Computed values

We ran rev-vdW-DF2 on an adatom of Ti on free-standing monolayer SnS (puckered) (remark: the same atoms are lower as another defect; depends on the cell's size; not checked against measurements) and found that its q = 0 formation energy w.r.t. hcp Ti is 2.26 eV.